crystal, system, method, remark, energy relative to the polar Pca21 film [meV per formula unit]
"Hf0.5Zr0.5O2 + 12.5 at.% Ce (cation basis), orthorhombic Pbca, antipolar", "lattice-matched to the polar phase's (111) plane under -2% biaxial strain, own minimum-energy orientation, cation disorder from a single Hf14Zr14Ce4O64 SQS", r2SCAN, not checked against measurements, -8.1
t-phase ZrO2 (P42/nmc) with 6.25% Ba (cation-site basis) and 3.12% compensating O vacancies (O-site basis), "lattice-matched to the polar phase's (001) plane under 0% biaxial strain, own minimum-energy orientation, cation disorder from a single Zr30Ba2O62 SQS", r2SCAN, "the same calculation in r2SCAN+rVV10 missed its lab check; the tetragonal cell is distorted, and is tetragonal only on average", 35.6
antipolar orthorhombic Pbca ZrO2 with an uncompensated oxygen-vacancy concentration of 1.56% of O sites, "lattice-matched to the (111) plane of the polar phase at 0% biaxial strain, in its own lowest-energy orientation, Zr32O63 supercell", PBEsol, not checked against measurements, -12.2
Hf0.5Zr0.5O2:Al (12.5 cat%) in the monoclinic P21/c phase with compensating V_O on 3.12% of sites, "lattice-matched to the polar phase's (001) plane under 0% biaxial strain, own minimum-energy orientation, cation disorder from a single Hf14Zr14Al4O62 SQS", HSE06 on r2SCAN+rVV10 geometries, not checked against measurements; a more distorted form of the stress-free polar phase is lower, -71.8
"Pca2₁ Hf0.5Zr0.5O2 with 3.12% Ba on cation sites, compensated by vacancies on 1.56% of O sites", "lattice-matched to the polar phase's (111) plane under 0% biaxial strain, own minimum-energy orientation, cation disorder from a single Zr16Hf15BaO63 SQS", PBEsol, not checked against measurements, 0.0
t-phase ZrO2 (P42/nmc) with 6.25% Ga (cation-site basis) and 1.56% compensating O vacancies (O-site basis), "lattice-matched to the polar phase's (001) plane under -3% biaxial strain, own minimum-energy orientation, cation disorder from a single Zr30Ga2O63 SQS", HSE06 on r2SCAN+rVV10 geometries, the same calculation in r2SCAN+rVV10 missed its lab check, -36.4
HfO2:Sn (6.25 cat%) in the monoclinic P21/c phase, "lattice-matched to the polar phase's (001) plane under +2% biaxial strain, own minimum-energy orientation, cation disorder from a single Hf30Sn2O64 SQS", r2SCAN, not checked against measurements, -87.1
polar orthorhombic (Pca21) Hf0.5Zr0.5O2 with Er on 6.25% of the cation sites and compensating vacancies on 1.56% of the O sites, "clamped to the polar phase's (111) plane at 0% biaxial strain, in its own lowest orientation, one quasi-random Hf15Zr15Er2O63 cell", HSE06 on r2SCAN+rVV10 geometries, not checked against measurements, 0.0
polar orthorhombic (Pca21) ZrO2 with La on 6.25% of the cation sites and Nb on 6.25% of the cation sites, "lattice-matched to the polar phase's (001) plane under -2% biaxial strain, own minimum-energy orientation, cation disorder from a single Zr28La2Nb2O64 SQS", PBEsol, not checked against measurements, -20.7
"scandium-doped HfO2, antipolar orthorhombic phase (Pbca), 6.25% of cation sites doped, 1.56% of oxygen sites vacant as compensation", "lattice-matched to the polar phase's (001) plane under +1% biaxial strain, own minimum-energy orientation, cation disorder from a single Hf30Sc2O63 SQS", HSE06 on r2SCAN+rVV10 geometries, not checked against measurements, -10.4
Hf0.5Zr0.5O2:Zn (3.12 cat%) in the monoclinic P21/c phase with compensating V_O on 1.56% of sites, "lattice-matched to the polar phase's (111) plane under +2% biaxial strain, own minimum-energy orientation, cation disorder from a single Zr16Hf15ZnO63 SQS", LDA, not checked against measurements, -14.3
"ZrO2 with the monoclinic P21/c structure, N incorporated on 3.12% of anion sites, O-site vacancies (1.56%) providing charge compensation", "lattice-matched to the (001) plane of the polar phase at 0% biaxial strain, in its own lowest-energy orientation, Zr32O61N2 supercell", PBEsol, not checked against measurements, -50.9
antipolar orthorhombic Pbca ZrO2 with an uncompensated oxygen-vacancy concentration of 3.12% of O sites, "lattice-matched to the (111) plane of the polar phase at +2% biaxial strain, in its own lowest-energy orientation, Zr32O62 supercell", HSE06 on r2SCAN+rVV10 geometries, not checked against measurements, 4.2
"Pca2₁ HfO2 with 6.25% Lu on cation sites, compensated by vacancies on 1.56% of O sites", "lattice-matched to the polar phase's (001) plane under -2% biaxial strain, own minimum-energy orientation, cation disorder from a single Hf30Lu2O63 SQS", LDA, not checked against measurements, -25.5
"Pca2₁ HfO2 with 3.12% Be on cation sites, compensated by vacancies on 1.56% of O sites", "lattice-matched to the polar phase's (001) plane under 0% biaxial strain, own minimum-energy orientation, cation disorder from a single Hf31BeO63 SQS", r2SCAN, not checked against measurements, 0.0
m-ZrO2 (P21/c), "coherent with the (011) plane of the polar phase at +3% biaxial strain, in its own most stable orientation", r2SCAN+rVV10, not checked against measurements, -19.5
"Pca2₁ HfO2 with 6.25% Sr on cation sites, compensated by vacancies on 3.12% of O sites", "lattice-matched to the polar phase's (111) plane under +2% biaxial strain, own minimum-energy orientation, cation disorder from a single Hf30Sr2O62 SQS", LDA, not checked against measurements; the polar phase is strongly distorted; the best-oriented polar phase is strongly distorted, 0.0
"indium-doped ZrO2, antipolar orthorhombic phase (Pbca), 6.25% of cation sites doped, 1.56% of oxygen sites vacant as compensation", "lattice-matched to the polar phase's (001) plane under +2% biaxial strain, own minimum-energy orientation, cation disorder from a single Zr30In2O63 SQS", HSE06 on r2SCAN+rVV10 geometries, not checked against measurements, -9.6
P21/c HfO2 with 6.25% of the cations replaced by Y and 6.25% by Nb, "lattice-matched to the polar phase's (001) plane under -2% biaxial strain, own minimum-energy orientation, cation disorder from a single Hf28Y2Nb2O64 SQS", r2SCAN, not checked against measurements, -43.9
t-phase HfO2 (P42/nmc) with 6.25% Gd (cation-site basis) and 1.56% compensating O vacancies (O-site basis), "lattice-matched to the polar phase's (001) plane under +3% biaxial strain, own minimum-energy orientation, cation disorder from a single Hf30Gd2O63 SQS", PBEsol, "the same calculation in r2SCAN+rVV10 missed its lab check; the tetragonal cell is distorted, and is tetragonal only on average", -11.2
tetragonal (P42/nmc) ZrO2 with Er on 6.25% of the cation sites and compensating vacancies on 1.56% of the O sites, "clamped to the polar phase's (001) plane at 0% biaxial strain, in its own lowest orientation, one quasi-random Zr30Er2O63 cell", HSE06 on r2SCAN+rVV10 geometries, the same calculation in r2SCAN+rVV10 missed its lab check, 15.2
t-phase HfO2 (P42/nmc) with 12.5% Al (cation-site basis) and 3.12% compensating O vacancies (O-site basis), "lattice-matched to the polar phase's (001) plane under 0% biaxial strain, own minimum-energy orientation, cation disorder from a single Hf28Al4O62 SQS", HSE06 on r2SCAN+rVV10 geometries, "the same calculation in r2SCAN+rVV10 missed its lab check; a more distorted form of the stress-free polar phase is lower; the tetragonal cell is distorted, and is tetragonal only on average", -45.8
polar orthorhombic (Pca21) HfO2 with Ti on 6.25% of the cation sites, "clamped to the polar phase's (111) plane at -2% biaxial strain, in its own lowest orientation, one quasi-random Hf30Ti2O64 cell", r2SCAN+rVV10, not checked against measurements, -0.4
tetragonal (P42/nmc) Hf0.5Zr0.5O2 with Sr on 3.12% of the cation sites and compensating vacancies on 1.56% of the O sites, "clamped to the polar phase's (111) plane at +3% biaxial strain, in its own lowest orientation, one quasi-random Zr16Hf15SrO63 cell", HSE06 on r2SCAN+rVV10 geometries, "the same calculation in r2SCAN+rVV10 missed its lab check; the tetragonal cell is distorted, and is tetragonal only on average", -2.7
"calcium-doped Hf0.5Zr0.5O2, antipolar orthorhombic phase (Pbca), 6.25% of cation sites doped, 3.12% of oxygen sites vacant as compensation", "lattice-matched to the polar phase's (111) plane under -2% biaxial strain, own minimum-energy orientation, cation disorder from a single Hf15Zr15Ca2O62 SQS", PBEsol, not checked against measurements, -20.3
monoclinic Hf0.5Zr0.5O2 (P21/c) with uncompensated O vacancies on 1.56% of O sites, "lattice-matched to the polar phase's (001) plane under 0% biaxial strain, own minimum-energy orientation, cation disorder from a single Hf16Zr16O63 SQS", r2SCAN+rVV10, not checked against measurements, -28.9
"HfO2 + 12.5 at.% Ce (cation basis), orthorhombic Pbca, antipolar", "lattice-matched to the polar phase's (001) plane under -2% biaxial strain, own minimum-energy orientation, cation disorder from a single Hf28Ce4O64 SQS", r2SCAN, not checked against measurements, -33.3
t-phase Hf0.5Zr0.5O2 (P42/nmc) with 3.12% Mg (cation-site basis) and 1.56% compensating O vacancies (O-site basis), "lattice-matched to the polar phase's (001) plane under +1% biaxial strain, own minimum-energy orientation, cation disorder from a single Zr16Hf15MgO63 SQS", r2SCAN+rVV10, "this method missed its lab check; the tetragonal cell is distorted, and is tetragonal only on average", 44.8
ZrO2:Y (12.5 cat%) in the monoclinic P21/c phase with compensating V_O on 3.12% of sites, "lattice-matched to the polar phase's (001) plane under +2% biaxial strain, own minimum-energy orientation, cation disorder from a single Zr28Y4O62 SQS", r2SCAN, not checked against measurements; a more distorted form of the stress-free polar phase is lower, -72.6
t-phase ZrO2 (P42/nmc) with 3.12% Be (cation-site basis) and 1.56% compensating O vacancies (O-site basis), "lattice-matched to the polar phase's (111) plane under +2% biaxial strain, own minimum-energy orientation, cation disorder from a single Zr31BeO63 SQS", PBEsol, "the same calculation in r2SCAN+rVV10 missed its lab check; the tetragonal cell is distorted, and is tetragonal only on average", -16.7
HfO2:Gd (12.5 cat%) in the monoclinic P21/c phase with compensating V_O on 3.12% of sites, "lattice-matched to the polar phase's (001) plane under 0% biaxial strain, own minimum-energy orientation, cation disorder from a single Hf28Gd4O62 SQS", r2SCAN+rVV10, not checked against measurements, -9.4
ZrO2:La (6.25 cat%) in the monoclinic P21/c phase with compensating V_O on 1.56% of sites, "lattice-matched to the polar phase's (001) plane under +1% biaxial strain, own minimum-energy orientation, cation disorder from a single Zr30La2O63 SQS", r2SCAN, not checked against measurements, -20.9